Relaxed structures from a DFT study of Ti on Si's site at the C core of the 30° Shockley partial in SiC (F-43m)

They can include metastable forms and reference structures, such as a clean host or a free molecule. Learned potentials proposed many of the starting structures, and made any amorphous part.

The defect in the dipole's cell (C288Si287Ti, charge -1, net moment 1 μB), relaxed in r2SCAN:
576
Lattice="16.4965 -15.1155 0.7512 15.6266 15.1155 -0.6638 0 0 12.3218" pbc="T T T"
C 9.608 7.242 -0.282
Si 20.34 5.35 -0.166
C 20.322 7.228 -0.17
Si 11.405 7.858 -0.194
Si 22.093 7.868 -0.224
C 11.425 9.753 -0.171
Si 18.615 2.832 -0.083
C 13.221 4.712 -0.15
C 18.572 4.715 -0.125
Si 15.002 5.337 -0.126
C 14.988 7.225 -0.134
Si 16.769 7.853 -0.128
C 16.776 9.74 -0.101
Si 13.222 10.373 -0.108
Si 18.557 10.368 -0.116
C 18.588 12.255 -0.062
Si 11.624 0.297 0.019
C 13.269 12.263 -0.035
Si 15.07 12.899 -0.014
Si 9.961 -2.234 0.218
Si 20.632 -2.186 0.175
C 22.519 -5.326 0.312
C 24.321 -2.757 0.33
Si 8.238 -4.769 0.377
Si 24.314 -4.677 0.382
C 8.23 -2.919 0.381
C 6.46 -5.384 0.461
Si 4.745 -2.227 0.567
Si 26.149 -2.173 0.652
C 4.815 -0.331 0.686
Si 3.094 0.313 0.75
C 31.68 -0.322 0.849
Si 29.928 0.317 0.899
C 3.24 2.21 0.915
C 26.302 -0.285 0.955
Si 5.059 2.823 0.978
Si 26.523 2.893 1.137
C 5.097 4.722 1.052
C 8.726 2.302 1.249
C 26.545 4.763 1.169
Si 6.902 5.331 1.171
Si 8.707 7.879 1.233
C 24.751 2.347 1.256
C 10.526 4.721 1.316
Si 22.994 5.389 1.287
C 22.983 7.255 1.297
Si 10.539 2.824 1.356
Si 21.27 2.847 1.4
C 15.901 4.709 1.422
C 21.235 4.728 1.365
Si 12.311 5.339 1.373
Si 17.674 5.338 1.415
C 12.306 7.231 1.36
C 17.656 7.221 1.408
Si 19.431 7.85 1.383
Si 14.093 7.853 1.403
C 14.107 9.744 1.432
C 19.428 9.726 1.408
Si 15.895 10.371 1.45
C 23.087 -0.308 1.489
Si 19.599 0.321 1.547
C 14.175 2.192 1.461
C 19.515 2.206 1.462
Si 15.945 2.823 1.467
C 15.936 12.261 1.513
Si 17.728 12.898 1.504
C 12.512 -0.33 1.597
C 17.846 -0.318 1.577
Ti 8.935 0.309 1.644
Si 14.267 0.305 1.567
Si 24.727 0.529 1.591
C 14.4 -12.904 1.694
Si 16.185 -12.273 1.674
C 16.231 -10.382 1.731
Si 18.018 -9.754 1.742
C 14.448 -5.35 1.75
Si 16.219 -4.72 1.735
C 16.174 -2.835 1.682
Si 12.598 -2.214 1.696
Si 17.941 -2.202 1.679
Si 12.691 -9.739 1.78
C 12.692 -7.861 1.796
C 18.032 -7.863 1.763
Si 14.465 -7.233 1.764
Si 19.82 -7.236 1.796
C 19.811 -5.344 1.776
Si 10.885 -4.733 1.811
Si 21.597 -4.708 1.824
C 10.848 -2.858 1.771
C 21.556 -2.819 1.759
Si 23.333 -2.156 1.782
C 23.413 -7.873 1.909
Si 9.134 -7.243 1.893
C 9.121 -5.376 1.905
C 25.219 -5.324 1.959
Si 5.574 -4.765 2.025
Si 7.35 -2.29 1.961
C 7.307 -0.502 2.037
Si 27.026 -4.724 2.109
C 5.58 -2.906 2.072
C 27.066 -2.832 2.187
Si 28.884 -2.216 2.264
C 2.196 -0.322 2.28
Si 0.447 0.315 2.326
Si 5.744 0.291 2.275
C 29.028 -0.322 2.417
Si 27.296 0.323 2.505
C 5.943 2.186 2.528
C 27.377 2.223 2.646
Si 25.661 5.384 2.731
Si 7.778 2.769 2.755
Si 23.89 2.948 2.825
C 7.798 4.691 2.762
C 23.876 4.798 2.816
Si 9.599 5.324 2.83
C 9.605 7.235 2.801
C 11.466 2.17 2.945
C 22.163 2.225 2.94
C 13.215 4.703 2.93
Si 20.341 5.348 2.913
C 14.985 7.221 2.946
C 20.322 7.225 2.911
Si 11.402 7.855 2.886
Si 22.094 7.862 2.858
C 11.42 9.753 2.911
Si 22.223 0.333 3.039
C 16.854 2.197 3.018
Si 13.252 2.811 2.977
Si 18.616 2.831 2.996
C 18.572 4.714 2.954
Si 14.997 5.332 2.955
Si 16.767 7.85 2.953
C 16.774 9.738 2.98
Si 13.216 10.372 2.974
Si 18.555 10.366 2.965
C 13.259 12.264 3.048
C 18.587 12.255 3.022
C 15.19 -0.322 3.115
C 20.486 -0.309 3.114
Si 11.598 0.273 3.139
Si 16.942 0.311 3.101
Si 15.059 12.898 3.068
C 17.056 -12.904 3.203
Si 18.854 -12.275 3.215
C 13.511 -2.844 3.237
C 18.855 -2.831 3.244
Si 15.268 -2.207 3.208
Si 13.528 -12.267 3.253
C 13.567 -10.379 3.304
C 18.904 -10.381 3.282
Si 15.347 -9.75 3.281
Si 20.701 -9.76 3.335
C 15.355 -7.863 3.3
Si 11.803 -7.239 3.348
Si 17.136 -7.234 3.299
C 11.787 -5.366 3.338
C 17.121 -5.347 3.284
Si 13.551 -4.726 3.289
Si 18.901 -4.718 3.299
Si 9.966 -2.261 3.347
Si 20.628 -2.192 3.26
C 9.901 -0.431 3.33
C 10.032 -7.869 3.408
C 20.72 -7.861 3.351
Si 22.515 -7.233 3.424
C 22.52 -5.324 3.393
C 24.33 -2.747 3.407
C 6.458 -5.388 3.545
Si 8.232 -4.766 3.474
Si 24.317 -4.674 3.462
C 8.213 -2.899 3.499
Si 4.748 -2.234 3.648
Si 26.179 -2.185 3.73
C 4.838 -0.338 3.796
Si 3.097 0.31 3.847
C 31.654 -0.322 3.933
C 26.418 -0.318 4.047
Si 29.906 0.317 3.988
Si 24.772 0.527 3.955
C 3.236 2.208 4.001
Si 5.052 2.824 4.062
C 5.093 4.722 4.136
Si 26.537 2.899 4.221
C 26.551 4.766 4.25
C 24.78 2.34 4.342
Si 6.897 5.329 4.261
Si 8.705 7.876 4.314
C 8.743 2.106 4.38
C 10.511 4.687 4.398
C 21.233 4.727 4.446
Si 22.992 5.387 4.376
C 12.299 7.219 4.439
C 22.983 7.248 4.38
C 14.181 2.192 4.538
C 19.511 2.205 4.542
Si 10.54 2.781 4.45
Si 15.949 2.824 4.545
Si 21.266 2.846 4.483
C 15.902 4.709 4.502
Si 12.304 5.323 4.453
Si 17.676 5.338 4.494
C 17.656 7.221 4.488
Si 14.089 7.847 4.483
Si 19.431 7.848 4.463
C 14.103 9.738 4.511
C 19.427 9.726 4.489
Si 15.89 10.367 4.529
C 23.196 -0.272 4.594
Si 14.297 0.305 4.642
Si 19.588 0.321 4.635
C 15.928 12.257 4.591
Si 17.713 12.896 4.581
C 12.566 -0.337 4.671
C 17.839 -0.318 4.66
C 14.391 -12.903 4.776
Si 16.178 -12.271 4.755
C 16.227 -10.381 4.812
Si 18.015 -9.751 4.823
C 18.031 -7.86 4.843
Si 14.466 -7.233 4.845
C 14.448 -5.35 4.832
Si 16.22 -4.72 4.816
C 16.174 -2.835 4.764
C 21.573 -2.806 4.839
Si 12.619 -2.223 4.775
Si 17.939 -2.202 4.76
Si 8.932 0.218 4.8
Si 12.694 -9.738 4.861
C 12.694 -7.861 4.878
Si 19.82 -7.233 4.878
C 19.814 -5.339 4.857
Si 10.9 -4.761 4.894
Si 21.602 -4.701 4.905
C 10.882 -2.9 4.857
Si 23.362 -2.139 4.87
C 23.41 -7.875 4.993
Si 9.141 -7.266 4.966
C 9.139 -5.414 4.97
C 25.217 -5.326 5.04
Si 5.575 -4.77 5.107
Si 7.345 -2.314 5.105
Si 27.023 -4.727 5.195
C 5.576 -2.904 5.161
C 27.059 -2.834 5.281
Si 28.876 -2.21 5.352
C 2.166 -0.323 5.351
Si 0.43 0.316 5.399
Si 5.704 0.283 5.389
C 29.002 -0.316 5.52
Si 27.248 0.336 5.605
C 5.945 2.176 5.606
C 7.334 -0.502 5.677
C 27.375 2.228 5.733
Si 7.793 2.745 5.846
C 7.803 4.669 5.833
Si 25.659 5.378 5.814
Si 23.895 2.904 5.894
C 23.881 4.773 5.892
Si 9.6 5.317 5.909
C 9.605 7.229 5.88
Si 22.094 7.858 5.936
C 11.498 2.18 6.027
C 22.159 2.225 6.015
C 13.221 4.708 6.01
C 18.572 4.714 6.035
Si 15.001 5.335 6.034
Si 20.34 5.347 5.994
C 14.985 7.223 6.026
C 20.322 7.224 5.991
Si 11.401 7.851 5.966
Si 16.766 7.85 6.033
C 11.421 9.747 5.99
Si 18.55 10.363 6.043
Si 22.257 0.344 6.102
C 16.855 2.197 6.099
Si 13.269 2.82 6.057
Si 18.617 2.831 6.077
C 16.771 9.736 6.06
Si 13.217 10.369 6.054
C 18.568 12.248 6.099
C 13.263 12.26 6.126
Si 15.061 12.897 6.149
C 15.194 -0.321 6.205
C 20.502 -0.302 6.179
Si 11.671 0.29 6.187
Si 16.944 0.311 6.187
C 17.05 -12.902 6.283
Si 13.525 -12.268 6.338
Si 18.848 -12.272 6.297
C 13.516 -2.845 6.325
C 18.857 -2.829 6.323
Si 15.273 -2.207 6.293
Si 20.631 -2.185 6.335
C 9.98 -0.374 6.271
C 13.567 -10.379 6.386
C 18.9 -10.379 6.362
Si 15.345 -9.75 6.363
Si 20.698 -9.762 6.418
C 15.355 -7.863 6.382
C 20.718 -7.862 6.433
Si 11.803 -7.244 6.434
Si 17.135 -7.234 6.38
C 11.79 -5.372 6.428
C 17.122 -5.346 6.365
Si 13.553 -4.727 6.374
Si 18.902 -4.716 6.38
Si 9.998 -2.264 6.389
C 10.03 -7.872 6.494
Si 22.512 -7.235 6.505
C 22.517 -5.326 6.474
Si 8.261 -4.826 6.531
Si 24.313 -4.678 6.544
C 8.28 -3.006 6.527
C 24.32 -2.757 6.492
C 6.466 -5.395 6.62
Si 4.71 -2.232 6.722
Si 26.148 -2.173 6.813
C 4.73 -0.338 6.848
Si 3.041 0.317 6.921
C 31.665 -0.323 7.016
C 26.302 -0.286 7.117
Si 29.919 0.317 7.063
C 3.229 2.212 7.08
Si 5.057 2.816 7.14
C 5.094 4.715 7.217
Si 26.523 2.892 7.3
C 26.546 4.761 7.334
Si 6.902 5.319 7.337
C 7.37 -0.511 7.431
C 24.751 2.346 7.419
Si 22.995 5.386 7.449
Si 8.705 7.874 7.393
C 8.784 2.144 7.452
Si 10.565 2.805 7.526
C 10.524 4.702 7.476
C 21.235 4.728 7.526
Si 12.312 5.332 7.533
C 12.303 7.225 7.52
C 22.985 7.251 7.458
Si 19.434 7.852 7.542
C 14.185 2.195 7.622
C 19.516 2.206 7.623
Si 15.952 2.826 7.627
Si 21.271 2.846 7.561
C 15.904 4.711 7.583
Si 17.677 5.34 7.575
C 17.658 7.224 7.568
Si 14.092 7.851 7.564
C 14.105 9.741 7.593
C 19.432 9.731 7.564
Si 15.892 10.369 7.611
C 17.85 -0.317 7.741
C 23.087 -0.308 7.65
Si 9.012 0.262 7.704
Si 14.292 0.308 7.73
Si 19.602 0.322 7.709
C 15.93 12.259 7.674
Si 17.717 12.896 7.665
Si 16.178 -12.271 7.838
C 16.178 -2.835 7.847
Si 17.944 -2.202 7.841
C 12.55 -0.33 7.758
Si 24.727 0.528 7.754
C 14.395 -12.903 7.857
C 16.227 -10.381 7.894
Si 18.014 -9.752 7.905
Si 12.691 -9.742 7.944
C 18.029 -7.861 7.925
Si 14.466 -7.234 7.928
C 14.451 -5.351 7.915
C 19.809 -5.342 7.938
Si 16.222 -4.72 7.898
C 10.873 -2.867 7.934
C 21.555 -2.818 7.92
Si 12.62 -2.215 7.859
Si 23.333 -2.156 7.943
C 12.694 -7.865 7.962
Si 19.817 -7.234 7.959
Si 10.897 -4.746 7.975
Si 21.595 -4.707 7.985
Si 7.37 -2.315 8.006
C 23.412 -7.881 8.069
Si 9.142 -7.26 8.057
C 9.137 -5.402 8.066
C 25.218 -5.328 8.12
Si 5.58 -4.762 8.177
C 5.592 -2.892 8.21
Si 27.025 -4.726 8.27
C 27.064 -2.833 8.349
Si 5.798 0.264 8.303
Si 28.882 -2.217 8.427
C 2.172 -0.325 8.447
Si 0.432 0.316 8.493
C 29.025 -0.323 8.583
Si 27.294 0.323 8.669
C 5.99 2.153 8.668
C 27.376 2.222 8.81
Si 7.822 2.752 8.92
C 7.81 4.675 8.908
Si 25.661 5.386 8.897
Si 23.89 2.949 8.987
C 23.876 4.799 8.979
Si 9.605 5.324 8.988
C 9.607 7.234 8.96
Si 11.403 7.856 9.047
Si 22.096 7.868 9.015
C 11.492 2.188 9.108
C 22.163 2.226 9.102
Si 13.268 2.821 9.139
C 13.222 4.71 9.091
C 18.574 4.716 9.115
Si 15.003 5.337 9.115
Si 20.343 5.351 9.074
C 14.988 7.225 9.107
C 20.324 7.23 9.07
Si 16.77 7.853 9.113
C 16.778 9.741 9.139
C 11.421 9.753 9.071
Si 13.217 10.372 9.136
Si 18.56 10.369 9.122
Si 22.223 0.334 9.201
C 16.857 2.199 9.18
Si 18.618 2.833 9.158
C 13.26 12.264 9.21
C 18.597 12.257 9.174
Si 15.06 12.898 9.231
C 9.856 -0.342 9.3
C 15.196 -0.32 9.283
C 20.487 -0.307 9.277
Si 11.614 0.3 9.26
Si 16.946 0.313 9.266
C 17.053 -12.903 9.365
Si 13.527 -12.268 9.417
Si 18.852 -12.273 9.378
C 18.901 -10.38 9.444
Si 15.346 -9.75 9.444
C 17.122 -5.346 9.447
C 13.515 -2.842 9.404
C 18.855 -2.83 9.407
Si 15.273 -2.205 9.374
Si 20.628 -2.191 9.422
C 13.567 -10.38 9.468
Si 20.7 -9.762 9.497
C 15.356 -7.863 9.464
C 20.719 -7.861 9.511
Si 11.804 -7.239 9.513
Si 17.135 -7.234 9.462
C 11.79 -5.365 9.504
Si 13.553 -4.724 9.454
Si 18.901 -4.717 9.462
Si 9.961 -2.226 9.459
C 10.032 -7.866 9.578
Si 22.513 -7.232 9.581
C 22.519 -5.322 9.551
Si 8.235 -4.755 9.603
Si 24.316 -4.674 9.622
C 8.213 -2.873 9.584
C 24.329 -2.746 9.568
C 6.461 -5.378 9.698
Si 4.761 -2.233 9.794
Si 26.178 -2.185 9.891
C 4.897 -0.341 9.884
Si 3.131 0.307 9.974
C 31.655 -0.322 10.101
Si 24.772 0.527 10.118
C 26.417 -0.318 10.21
Si 29.907 0.316 10.154
C 3.254 2.204 10.151
Si 5.075 2.807 10.211
C 5.101 4.713 10.286
Si 26.536 2.901 10.385
C 26.551 4.768 10.414
Si 6.902 5.336 10.406
C 8.769 2.163 10.536
C 24.78 2.341 10.504
Si 22.992 5.394 10.537
C 22.982 7.259 10.541
Si 8.706 7.88 10.472
Si 10.556 2.812 10.609
Si 21.267 2.849 10.644
C 10.523 4.708 10.558
C 21.234 4.731 10.607
Si 12.312 5.335 10.614
C 12.305 7.228 10.6
C 17.659 7.224 10.649
Si 14.094 7.853 10.644
Si 19.434 7.853 10.623
C 19.431 9.731 10.647
C 14.182 2.196 10.702
C 19.512 2.207 10.704
Si 15.95 2.826 10.708
C 15.904 4.712 10.663
Si 17.677 5.341 10.655
C 14.109 9.743 10.672
Si 15.897 10.371 10.69
Si 17.733 12.898 10.74
C 12.536 -0.325 10.816
C 17.839 -0.317 10.825
C 23.196 -0.271 10.756
Si 8.966 0.284 10.826
Si 14.282 0.309 10.799
Si 19.588 0.322 10.799
C 15.94 12.261 10.75
C 14.392 -12.904 10.938
Si 16.179 -12.272 10.918
C 16.173 -2.834 10.928
Si 12.605 -2.211 10.931
Si 17.939 -2.201 10.924
C 16.228 -10.381 10.975
Si 18.016 -9.751 10.985
Si 12.694 -9.736 11.024
C 12.694 -7.859 11.043
C 18.032 -7.86 11.005
Si 14.466 -7.231 11.009
Si 19.82 -7.233 11.038
C 14.449 -5.349 10.995
C 19.815 -5.339 11.018
Si 10.889 -4.737 11.045
Si 16.22 -4.719 10.979
C 10.856 -2.866 10.994
C 21.573 -2.806 11.001
Si 23.362 -2.138 11.031
C 23.411 -7.87 11.143
Si 9.134 -7.241 11.128
C 9.122 -5.372 11.13
Si 21.603 -4.701 11.065
C 25.218 -5.323 11.2
Si 7.352 -2.294 11.187
C 7.367 -0.474 11.19
Si 5.578 -4.76 11.265
C 5.586 -2.896 11.309
Si 27.024 -4.725 11.355
C 27.06 -2.832 11.442
Si 28.878 -2.21 11.514
C 2.209 -0.322 11.5
Si 5.777 0.299 11.521
Si 0.456 0.315 11.556
C 29.003 -0.316 11.683
Si 27.249 0.336 11.767
C 5.966 2.189 11.765
C 27.376 2.228 11.894
Si 7.799 2.8 11.992
C 7.798 4.712 11.972
Si 25.656 5.388 11.974
Si 23.895 2.907 12.055
C 23.88 4.778 12.052
Si 9.6 5.335 12.066
C 11.488 2.191 12.188
C 22.16 2.227 12.176
Si 13.263 2.822 12.22
C 9.93 -0.383 12.321
C 20.503 -0.302 12.34
Si 16.934 0.311 12.347
Si 22.257 0.345 12.263
C 16.852 2.197 12.262
C 17.061 -12.904 12.44
C 15.176 -0.32 12.364
Si 13.527 -12.268 12.5
Si 18.861 -12.277 12.452
C 13.568 -10.379 12.547
C 18.906 -10.383 12.52
Si 15.347 -9.75 12.524
C 15.357 -7.863 12.543
Si 17.137 -7.234 12.542
C 17.123 -5.346 12.526
Si 13.546 -4.721 12.533
Si 18.903 -4.716 12.541
C 13.502 -2.839 12.482
C 18.858 -2.829 12.484
Si 15.263 -2.205 12.453
Si 20.704 -9.765 12.572
C 20.721 -7.864 12.589
Si 11.799 -7.233 12.592
C 11.779 -5.356 12.582
C 10.025 -7.856 12.654
Si 22.515 -7.235 12.662
